Computed values

Crystal	System	Theory	Remark	Result
amorphous 4:2:3 indium-gallium-zinc oxide	Zn atom (bonded to 5 O; 3.54 Å from the defect) at interstitial H (charge +1; as a hydroxyl; nearest metals In at 2.6 Å, In at 2.7 Å, Zn at 2.9 Å, In at 3.2 Å and In at 3.3 Å)	DFT-r2SCAN	such values missed their lab check; a learned potential made the glass	⁶⁷Zn quadrupolar coupling constant C_Q 22.0 MHz; EFG tensor asymmetry 0.15
Si(100)(2×1)-H, one H atop each dimer atom	etch step (*Si)2(*SiH)SiF + HF(g) + H2O(g) → (*Si)(*SiH)SiF2 + *SiH + H2O(g) (HF breaking the Si-Si back bond, with H2O as the proton's relay), 1.18 nm² cell	rev-vdW-DF2//r²SCAN+rVV10	not checked against measurements	E_coads of both molecules before reaction (negative if bound) -0.83 eV; reaction energy ΔE = E(separated products) − E(separated reactants) -0.74 eV; reaction energy before product desorption, relative to the separated reactants -1.04 eV; desorption energy of the volatile product 0.30 eV
amorphous InGaZnO4 (cooled at 3 K/ps)	Ga atom (bonded to 5 O; 3.11 Å from the defect) at interstitial H (charge -1; as H on metal; nearest metals Zn at 1.7 Å, In at 2.0 Å, Ga at 2.4 Å, Zn at 3.0 Å and Ga at 3.1 Å)	LAK on r²SCAN geometries	such values missed their lab check; a learned potential made the glass; usually not the lowest form at this charge	C_Q(⁷¹Ga) 13.6 MHz
the reaction MoNBr* → MoBr* + N* on Mo/N-terminated β-Mo2N(001)	-	rev-vdW-DF2	this method missed its lab check; the surface itself rearranges	activation energy from the adsorbed reactant 0.79 eV
monoclinic hafnium(IV) oxide	carbon substituting for oxygen (C_{O}), charge +3, at a 3-fold site of O, C1 symmetry, local vibrational mode: the 2nd highest of 2, an asymmetric O-C-O stretch	HSE06 at r²SCAN's lattice	its lab check passed, but had no case like this	harmonic frequency 998 1/cm
tetragonal (P42/nmc) Hf0.5Zr0.5O2 with Al on 12.5% of the cation sites, Si on 6.25% of the cation sites and compensating vacancies on 3.12% of the O sites	stress-free, one quasi-random Hf13Zr13Al4Si2O62 cell	DFT-PBEsol	the same calculation in r2SCAN+rVV10 missed its lab check; the polar phase is strongly distorted; the tetragonal cell is distorted, and is tetragonal only on average	relative energy with respect to the ferroelectric Pca2_1 phase -94.4 meV per formula unit
(O2)_i in amorphous In–Ga–Zn–O (In:Ga:Zn = 3:2:1)	at a site beside a void where it rests at charge 0 as a triplet O2 molecule, with O bonded to Zn at 2.36 Å, and O bonded to no metal	HISS	a learned potential made the glass; not checked against measurements, and a related check on crystals missed; one site in one model	(0/2−) level's depth below the conduction band minimum 1.05 eV; (0/1−) level's depth below the conduction band minimum 1.13 eV; (1−/2−) level's depth below the conduction band minimum 0.96 eV
the gas-phase reaction Lu(OiPr)3 → Lu(OiPr)2 + OiPr	-	a collision-limit estimate on PBE0-D3(BJ)	not checked against measurements	maximum possible log10 k∞ at 200 °C, k∞ in s⁻¹ -28.7; maximum possible log10 k∞ at 300 °C, k∞ in s⁻¹ -20.5; maximum possible log10 k∞ at 400 °C, k∞ in s⁻¹ -14.6